## Rb5UTe5 [C2/m]
r2SCAN+rVV10 results
density-of-states mass of conduction electrons: 6.1 m₀
NC (300 K): 3.8e+20 cm^-3
energy difference from the first conduction band to the next with the same spin: 0.05 eV
hole effective mass mp*: 7.1 m₀
density of states effective mass of holes: 6.6 m₀
VB effective density of states at 300 K: 4.3e+20 cm^-3

## Na2S2O3 [P2_1/c]
DFT-r2SCAN results
density-of-states mass of conduction electrons: 3.8 m₀
NC (300 K): 1.9e+20 cm^-3
energy of the next conduction band above the lowest one: 0.00 eV
hole effective mass mp*: 17 m₀
density of states effective mass of holes: 20 m₀
VB effective density of states at 300 K: 2.2e+21 cm^-3

## CsCu3Sc2S5 [Cmcm]
DFT-r2SCAN results
density-of-states mass of conduction electrons: 3.4 m₀
NC (300 K): 1.5e+20 cm^-3
energy of the next conduction band above the lowest one: 0.00 eV
hole effective mass mp*: 1.1 m₀
density of states effective mass of holes: 1.4 m₀
VB effective density of states at 300 K: 4e+19 cm^-3

## Rb3Tl3MgCl8 [R-3m]
r2SCAN+rVV10 results
density-of-states mass of conduction electrons: 2.8 m₀
NC (300 K): 1.2e+20 cm^-3
energy of the next conduction band above the lowest one: 0.27 eV
hole effective mass mp*: 1.7 m₀
density of states effective mass of holes: 5.7 m₀
VB effective density of states at 300 K: 3.4e+20 cm^-3

## Rb3Y2(BO3)3 [Pna21]
DFT-r2SCAN results
density-of-states mass of conduction electrons: 0.52 m₀
NC (300 K): 9.3e+18 cm^-3
energy of the next conduction band above the lowest one: 0.49 eV
hole effective mass mp*: 15 m₀
density of states effective mass of holes: 14 m₀
VB effective density of states at 300 K: 1.3e+21 cm^-3

## KNa4GaO4 [Pbca]
DFT-r2SCAN results
density-of-states mass of conduction electrons: 0.39 m₀
NC (300 K): 6.1e+18 cm^-3
energy of the next conduction band above the lowest one: 0.41 eV
density of states effective mass of holes: 31 m₀
VB effective density of states at 300 K: 4.4e+21 cm^-3
energy offset between the first and second valence bands: 0.00 eV

## RbIn3Cr2O8(OH)6 [R-3m]
DFT-r2SCAN results
density-of-states mass of conduction electrons: 15 m₀
NC (300 K): 1.5e+21 cm^-3
energy of the next conduction band above the lowest one: 0.00 eV
hole effective mass mp*: 1.2 m₀
density of states effective mass of holes: 2.1 m₀
VB effective density of states at 300 K: 7.7e+19 cm^-3

## La2Co2O7 [I-4]
r2SCAN+U results
density-of-states mass of conduction electrons: 1.3 m₀
NC (300 K): 3.8e+19 cm^-3
energy difference from the first conduction band to the next with the same spin: 0.46 eV
hole effective mass mp*: 6.0 m₀
density of states effective mass of holes: 9.4 m₀
VB effective density of states at 300 K: 7.2e+20 cm^-3

## Y2SbH3 [C2/m]
DFT-r2SCAN results
density-of-states mass of conduction electrons: 0.84 m₀
NC (300 K): 1.9e+19 cm^-3
energy of the next conduction band above the lowest one: 0.94 eV
hole effective mass mp*: 0.30 m₀
density of states effective mass of holes: 0.50 m₀
VB effective density of states at 300 K: 8.8e+18 cm^-3

## Zn3BeTe4 [I-42m]
r2SCAN+rVV10 results
density-of-states mass of conduction electrons: 0.50 m₀
NC (300 K): 9e+18 cm^-3
energy of the next conduction band above the lowest one: 0.08 eV
hole effective mass mp*: 0.48 m₀
density of states effective mass of holes: 1.2 m₀
VB effective density of states at 300 K: 3.3e+19 cm^-3

## CaZn2As2 [P-3m1]
DFT-r2SCAN results
density-of-states mass of conduction electrons: 0.40 m₀
NC (300 K): 6.4e+18 cm^-3
energy of the next conduction band above the lowest one: 0.67 eV
hole effective mass mp*: 0.34 m₀
density of states effective mass of holes: 0.63 m₀
VB effective density of states at 300 K: 1.3e+19 cm^-3

## RuI3Cl [Cmcm]
r2SCAN+rVV10 results
density-of-states mass of conduction electrons: 1.5 m₀
NC (300 K): 4.7e+19 cm^-3
energy difference from the first conduction band to the next with the same spin: 0.00 eV
hole effective mass mp*: 1.4 m₀
density of states effective mass of holes: 2.5 m₀
VB effective density of states at 300 K: 9.9e+19 cm^-3

## Rb3K2AuP2 [R-3m]
r2SCAN+rVV10 results
density-of-states mass of conduction electrons: 0.27 m₀
NC (300 K): 3.6e+18 cm^-3
energy of the next conduction band above the lowest one: 0.96 eV
hole effective mass mp*: 2.2 m₀
density of states effective mass of holes: 9.3 m₀
VB effective density of states at 300 K: 7.1e+20 cm^-3

## CaPd(CO3)2 [R-3]
DFT-r2SCAN results
density-of-states mass of conduction electrons: 25 m₀
NC (300 K): 3.1e+21 cm^-3
energy difference from the first conduction band to the next with the same spin: 0.00 eV
hole effective mass mp*: 6.3 m₀
density of states effective mass of holes: 12 m₀
VB effective density of states at 300 K: 1.1e+21 cm^-3

## K2LiPuCl6 [P21/c]
r2SCAN+rVV10 results
density-of-states mass of conduction electrons: 20 m₀
NC (300 K): 2.2e+21 cm^-3
energy difference from the first conduction band to the next with the same spin: 0.00 eV
absolute energy difference between the majority- and minority-spin conduction band edges: 1.64 eV
density of states effective mass of holes: 27 m₀
VB effective density of states at 300 K: 3.5e+21 cm^-3

## Na2BiAsTe4 [P2/m]
r2SCAN+rVV10 results
density-of-states mass of conduction electrons: 0.19 m₀
NC (300 K): 2.1e+18 cm^-3
energy of the next conduction band above the lowest one: 0.70 eV
hole effective mass mp*: 0.81 m₀
density of states effective mass of holes: 3.7 m₀
VB effective density of states at 300 K: 1.8e+20 cm^-3

## Cs3K2AgBi2 [R-3m]
r2SCAN+rVV10 results
density-of-states mass of conduction electrons: 0.17 m₀
NC (300 K): 1.8e+18 cm^-3
energy of the next conduction band above the lowest one: 1.00 eV
hole effective mass mp*: 1.5 m₀
density of states effective mass of holes: 4.3 m₀
VB effective density of states at 300 K: 2.3e+20 cm^-3

## AgCrHfS4 [P2/m]
DFT-r2SCAN results
density-of-states mass of conduction electrons: 1.6 m₀
NC (300 K): 5e+19 cm^-3
energy difference from the first conduction band to the next with the same spin: 0.00 eV
hole effective mass mp*: 0.74 m₀
density of states effective mass of holes: 0.94 m₀
VB effective density of states at 300 K: 2.3e+19 cm^-3

## BaSrPdO3 [Imm2]
DFT-r2SCAN results
density-of-states mass of conduction electrons: 1.7 m₀
NC (300 K): 5.7e+19 cm^-3
energy of the next conduction band above the lowest one: 2.49 eV
hole effective mass mp*: 2.2 m₀
density of states effective mass of holes: 4.5 m₀
VB effective density of states at 300 K: 2.4e+20 cm^-3

## NaPtF5 [C2/c]
DFT-r2SCAN results
density-of-states mass of conduction electrons: 6.6 m₀
NC (300 K): 4.3e+20 cm^-3
energy of the next conduction band above the lowest one: 1.99 eV
hole effective mass mp*: 9.0 m₀
density of states effective mass of holes: 7.7 m₀
VB effective density of states at 300 K: 5.4e+20 cm^-3

## Ca2FeMoO6 [C2/m]
r2SCAN+U results
density-of-states mass of conduction electrons: 1.6 m₀
NC (300 K): 5.3e+19 cm^-3
energy difference from the first conduction band to the next with the same spin: 0.11 eV
hole effective mass mp*: 4.2 m₀
density of states effective mass of holes: 12 m₀
VB effective density of states at 300 K: 9.9e+20 cm^-3

## Hg3(AsO4)2 [P2_1/c]
DFT-r2SCAN results
density-of-states mass of conduction electrons: 0.39 m₀
NC (300 K): 6.1e+18 cm^-3
energy of the next conduction band above the lowest one: 1.32 eV
hole effective mass mp*: 6.2 m₀
density of states effective mass of holes: 6.9 m₀
VB effective density of states at 300 K: 4.5e+20 cm^-3

## Mn(SO4)Cl [C2/c]
r2SCAN+U results
density-of-states mass of conduction electrons: 11 m₀
NC (300 K): 9.3e+20 cm^-3
energy difference from the first conduction band to the next with the same spin: 0.24 eV
hole effective mass mp*: 5.2 m₀
density of states effective mass of holes: 6.2 m₀
VB effective density of states at 300 K: 3.9e+20 cm^-3

## Zr3Ni3As4 [I-43d]
DFT-r2SCAN results
density-of-states mass of conduction electrons: 1.1 m₀
NC (300 K): 2.7e+19 cm^-3
energy of the next conduction band above the lowest one: 0.00 eV
hole effective mass mp*: 2.1 m₀
density of states effective mass of holes: 9.6 m₀
VB effective density of states at 300 K: 7.4e+20 cm^-3